{"formula": "PbGeO2", "sg": "P4/nmm", "xc": "r²SCAN+rVV10", "direction-averaged hole mass mh (harmonic mean) [m0]": 1.533}
{"formula": "Li2TaNbO6", "sg": "R-3", "xc": "LAK", "direction-averaged hole mass mh (harmonic mean) [m0]": 1.706}
{"formula": "ordered Al0.5Ga0.5CuO2", "sg": "P-3m1", "xc": "DFT-PBEsol", "remark": "doubtful", "direction-averaged hole mass mh (harmonic mean) [m0]": 3.927}
{"formula": "BaSrOSe", "sg": "P4/mmm", "case": "on the lattice of BaSrOS", "xc": "DFT-PBE", "remark": "doubtful", "direction-averaged hole mass mh (harmonic mean) [m0]": 1.126}